*NH$_3$ → *NH$_2$ + *H over Cu(111)
functional: rev-vdW-DF2
remark: this method missed its lab check
activation energy from the adsorbed reactant: 1.65 eV
E$_{TS}$ − E(gas-phase reactant): 0.97 eV

the reaction Ru(EtCp)2* → Ru(cyclo[C(CH2CH2)CHCHCHCH])(EtCp)* + H* on Ru(10-11)
functional: r²SCAN+rVV10//rev-vdW-DF2
remark: the same calculation in rev-vdW-DF2 missed its lab check
activation energy from the adsorbed reactant: 0.77 eV
E$_{TS}$ − E(gas-phase reactant): -1.29 eV